Al₄Mo (space group I4/m, tetragonal) by r2SCAN+D3(BJ)-ATM+SOC -> atomic volume 14.9 Å3/atom